a mean-field microkinetic model on RPBE//rev-vdW-DF2 (worse than guessing on published processes) gives thermal ALD cycle Rh(CH2CHCH2)3/purge/O3/purge/H2/purge for Rh growth on Rh(211) (doses: 10 Pa for 2 s then 100 Pa for 10 s then 100 Pa for 10 s, with 5 s purges) (remark: this model missed its lab check; every site acts as a step edge in the model; the precursor already loosens a ligand as it lands; the model has no sink for the precursor's carbon, so any that stays limits growth; no growth of Rh; that may be false, as this functional puts deposition too far uphill) a net Rh atom uptake per ALD cycle at 100 °C of 0.031 atoms/nm².

a mean-field microkinetic model on rev-vdW-DF2 (worse than guessing on published processes) predicts that thermal atomic layer deposition of RhSi from Rh(CH2CHCH2)3 and then SiH4 on the silicon-terminated RhSi(011) surface (MnP structure, b < a < c) (doses: 10 Pa for 2 s then 100 Pa for 10 s, with 5 s purges) (remark: this model missed its lab check; growth from the precursor alone may be false; the precursor already loosens a ligand as it lands; the model has no sink for the precursor's carbon, so any that stays limits growth; unlimited, CVD-like growth from an endless supply of gas, with solid C favoured) has a net Rh atom uptake per ALD cycle at 400 °C of 24 atoms/nm² and a net Si atom uptake per ALD cycle at 400 °C of 33 atoms/nm².